Calculated properties

DFT-PBEsol predicts that HfTiN2 [I41/amd, #141] has a 589 nm reflectivity of 82.42 %, an index of refraction n for 589 nm light of 0.428, a k at 589 nm of 2.775, an index of refraction n for 193 nm light of 2.351 and a k at 193 nm of 1.768.
DFT-r2SCAN predicts that Zr6V5BiC2 [Cm, #8] (dopants on nearby sites) (remark: doubtful: the reference from which the result counts may be unsound) has a pairwise interaction energy ΔE_int (positive = repulsive) of 0.021 eV.
HSE06+D3(BJ) gives Sb substituting for S (next to 2 Sn and 1 Zr) in ZrTiSn2S8 [P2/m] (1 in 16) a density of states N(E) averaged over approximately EF ± 0.4 eV of 0.174 states/eV per atom.
SevenNet-0 (machine-learned potential) gives cadmium replacing indium (site 2 of 4) in In4GaAl3N8 [Pm, #6] (1 in every 8 substituted) a substitution energy E_sub of 1.43 eV.
DFT-PBEsol predicts that Ta2Mn3Ni [P63/mmc, #194] has an atomic volume of 12.6 Å³ per atom.
DFT-PBEsol gives titanium replacing copper in Cu2CdGeTe4 [I-42m, #121] (1 in every 8 substituted) (remark: doubtful: the moment doesn't fit the electron count, so bands are partly filled on this k-mesh) a net spin magnetic moment per cell of 0.630 μ_B and a maximum spin magnetic moment on a single atom of 0.460 μ_B.
r2SCAN+D3(BJ) gives Sn4GeSSe9 [Cm] an atomic volume of 25.3 Å³ per atom.
r2SCAN+D3(BJ) gives a freestanding sheet of Bi2OS2 [C2/m, #12] (2-layer stack) an electron affinity (EA) of 3.42 eV.
DFT-PBEsol predicts that a neutral Ni-on-Al antisite (next to 11 Al and 1 Ni) in NiAl8 [I4/mmm] (27-atom cell, Ni-rich) has an E_form of -0.88 eV.
DFT-HSE06 predicts that a Mg3Rh2Zn4(100) slab [C2/m, #12] (8.3 Å thick) (remark: doubtful: it includes the strain energy of another functional's geometry) has an E_surf of 1.44 J m-2.
rVV10 gives a freestanding sheet of PtPdTe3Se [P3m1, #156] (2-layer stack) a cleavage energy of 0.85 J m-2.
MACE-MPA-0 (machine-learned potential) predicts that CaLaAgSe3 [P21/m, #11] has an atomic volume of 27.4 Å³ per atom.
DFT-r2SCAN gives selenium replacing oxygen (site 1 of 2) in Rh2O3 (dirhodium trioxide) [Pbcn, #60] (1 in every 24 substituted) a unit cell dimension a of 7.305 Å, a b lattice parameter of 5.242 Å, a c-axis length of 5.483 Å, a doped-site bond distance d_avg, averaged over the 4 nearest neighbours of 2.221 Å and a per-atom volume change ΔV/V0 of 3.441 %.
DFT-r2SCAN gives a VMoN(100) slab [P4/nmm, #129] (5.8 Å thick) a density of states N(E) averaged over approximately EF ± 0.2 eV of 0.657 states/eV per atom.
PET-OMat-S (machine-learned potential) gives Ti2Cu3Al [Cmmm, #65] an atomic volume of 14.1 Å³ per atom.
HISS gives Ni4Au2Cu3 [C2/m, #12] a computed band-gap energy of 0.00 eV.
DFT-HSE06 predicts that Pt3NiAl4 [P4/mmm, #123] has a density of states N(E) averaged over approximately EF ± 0.4 eV of 0.302 states/eV per atom.
DFT-PBEsol gives cobalt replacing platinum in Rh7Pt [Fm-3m, #225] (1 in every 4 substituted) a substitution energy E_sub of 0.32 eV.
PET-MAD-S 1.6 (machine-learned potential) predicts that indium replacing germanium in SnGeSi6 [Amm2, #38] (1 in every 4 substituted) has a substitution energy E_sub of 0.63 eV.
DFT-HSE06 predicts that an YCo4Sn2Ge4(001) slab [I-42m, #121] (8.3 Å thick) (remark: doubtful: it includes the strain energy of another functional's geometry) has an E_surf of 1.43 J m-2.
HSE12 predicts that a BaCu2Al(010) slab [Pmmn, #59] (13.9 Å thick) has a computed band-gap energy of 0.00 eV.
SevenNet-l3i5 (machine-learned potential) gives Ge5Si [P-62m, #189] a formation enthalpy of 0.01 eV/atom.
r2SCAN+SOC predicts that a neutral germanium vacancy (next to 2 Ge and 2 Sn) in SnGe3 [I-42d, #122] (Ge-rich environment, 32 atoms per supercell) (remark: doubtful: it includes the strain energy of another functional's geometry) has an E_form of 2.21 eV.
DFT-HSE06 gives a ZrFeSb(11-20) slab [P63mc, #186] (10.8 Å thick) (remark: doubtful: it includes the strain energy of another functional's geometry) an E_surf of 1.17 J m-2.
PET-OMat-S (machine-learned potential) predicts that Ti2WCo3Al2Ge [Pm, #6] has an atomic volume of 13.8 Å³ per atom.
r2SCAN+D3(BJ) predicts that a neutral selenium vacancy (site 4 of 5) in Sn3Ge2Se10 [P-1, #2] (30-atom supercell) has an average nearest-neighbor outward relaxation at the defect site of 0.193 Å and a maximum host-atom displacement of 0.296 Å.
r2SCAN+rVV10 gives Hf2ZrSnS8 [C2/m, #12] an atomic volume of 23.1 Å³ per atom.
DFT-r2SCAN predicts that SrPd2As3P [Imm2, #44] (remark: doubtful: the cell and its end members may not have kept one structure) has a mixing enthalpy with respect to I4/mmm SrPd2P4 and I4/mmm SrPd2As4 of 14.33 meV atom⁻¹.
DFT-r2SCAN predicts that a neutral carbon vacancy (site 3 of 3) in Nb2Ti3C5 [R-3m, #166] (40-atom supercell) has an average nearest-neighbor outward relaxation at the defect site of 0.087 Å and a maximum host-atom displacement of 0.087 Å.
SevenNet-l3i5 (machine-learned potential) gives Mo3AsP2 [R32, #155] a formation enthalpy of -0.52 eV/atom.
PBEsol+D3(BJ) predicts that a (10-10)-oriented surface of LiSbF6 (lithium antimony hexafluoride) [R-3, #148] (4.5 Å thick) has an electron affinity (EA) of 6.37 eV.
rVV10 predicts that a neutral vanadium vacancy (site 4 of 4) in MoV4SSe9 [R3m, #160] (45-atom supercell) (remark: doubtful) has a net spin magnetic moment per cell of 8.523 μ_B.